DFT results

With optB88-vdW//rev-vdW-DF2, we obtain for the elementary step SiH₂(CH₃)₂* + * → SiH₂CH₃* + CH₃* on Ru(0001) (remark: the same calculation in rev-vdW-DF2 missed its lab check; it probably has a faster way to split; only an estimate, as no saddle converged; a reactant or product has no intact minimum) an Ea,app (from the gas-phase reactant) of -1.86 eV.
With rev-vdW-DF2, we obtain for Cl loss from MoCl₅* to give MoCl₄* and Cl* on the Si-terminated (112) facet of tetragonal-phase MoSi₂ already carrying 19.4 Mo adatoms per nm² (1.24 nm² cell) (remark: this method missed its lab check on clean surfaces' barriers; the saddle has no imaginary mode on a rigid slab; further bonds break past the saddle) an Ea,app (from the gas-phase reactant) of -8.06 eV.
Calculations on the elementary step N₂H₄(ad) → NH₂NH(ad) + H(ad) on acac-modified Rh(111) (ligand density 1.9 nm⁻²) (1.57 nm² cell, acac: acetylacetonate) with RPBE//rev-vdW-DF2 (remark: the barrier may be too high, as the path starts above the reactants' lowest state; any barrier to entering the layer is left out) yield an Ea,app (from the gas-phase reactant) of 0.41 eV.
Calculations on *Al(CH₃)₃ → *Al(CH₃)₂ + *CH₃ on NiAl(110) (Al/Ni-terminated, Ni precoverage 22.4 nm⁻²) (0.94 nm² cell) with RPBE//rev-vdW-DF2 (remark: the surface itself rearranges) yield an Ea,app (from the gas-phase reactant) of -1.07 eV and a ΔETS relative to the clean surface (gas-phase reference for both) of -1.31 eV.
Calculations on the reaction Si2H6* → SiH3SiH2* + H* on Mo(110) precovered with 7.1 F per nm² (1.12 nm² cell) with optB88-vdW//rev-vdW-DF2 (remark: the same calculation in rev-vdW-DF2 missed its lab check on clean surfaces' barriers; the barrier may be far too high, as the path may not begin at the reactant's lowest pose; the layer rearranges into a higher form than its reference, and a lower one may exist) yield an Ea,app (from the gas-phase reactant) of -1.75 eV.
Calculations on the dissociation of adsorbed BHF₂ into adsorbed BHF and F on Ir(111) with r2SCAN+rVV10//rev-vdW-DF2 (remark: the same calculation in rev-vdW-DF2 missed its lab check; the path may rise further; only an estimate, as no saddle converged; a reactant or product has no intact minimum; further bonds break past the saddle) yield an Ea,app (from the gas-phase reactant) of -0.27 eV.
With RPBE//rev-vdW-DF2, we obtain for the reaction Al(CH3)2(Cp)* → Al(CH3)(Cp)* + CH3* on Al-terminated θ-CuAl2(001) an Ea,app (from the gas-phase reactant) of 0.44 eV.
With RPBE//rev-vdW-DF2, we obtain for the reaction Ti(C6H6)2* → Ti(C6H6)* + C6H6* on Si-terminated C54-TiSi2(111) precovered with 17.6 Si per nm² (1.82 nm² cell) (remark: the layer is metastable; DFT didn't follow the whole path) an Ea,app (from the gas-phase reactant) of 0.77 eV.
Calculations on the reaction cyclo[C(CH2CH3)(SiI3)CHCHCHCH]* → (EtCp)* + SiI3* on Si-terminated CoSi2(111) with RPBE//rev-vdW-DF2 yield an Ea,app (from the gas-phase reactant) of 1.71 eV.
With r2SCAN+rVV10//rev-vdW-DF2, we obtain for the reaction SiI3N(C(CH3)(NCH3))(CH3)* → SiI2N(C(CH3)(NCH3))(CH3)* + I* on Si-terminated MnP-type RhSi(011) (axes b < a < c) (remark: the same calculation in rev-vdW-DF2 missed its lab check) an Ea,app (from the gas-phase reactant) of -1.58 eV.
With optB88-vdW//rev-vdW-DF2, we obtain for the reaction SiO* → O* + Si* on Al/Ir-terminated IrAl(110) (remark: the same calculation in rev-vdW-DF2 missed its lab check; only an estimate, as no saddle converged) an Ea,app (from the gas-phase reactant) of -2.29 eV.
With rev-vdW-DF2, we obtain for the elementary step Si₂H₆_ad → 2 SiH₃_ad on Si-terminated Mo₃Si(110) (remark: this method missed its lab check; an earlier saddle may be higher) an Ea,app (from the gas-phase reactant) of -1.62 eV.